Calculated properties

Task: estimate the DFT (r2SCAN) result for rhombohedral Al4Sb3As [R-3m].
Answer: ΔEf -0.02 eV per atom

Q: What does PBE0 give for cubic Ca2AgAs [Fm-3m] (remark: doubtful: the k-points may have missed a band edge, or a crossing of bands)?
A: The calculated minimum direct energy gap is 0.699 eV.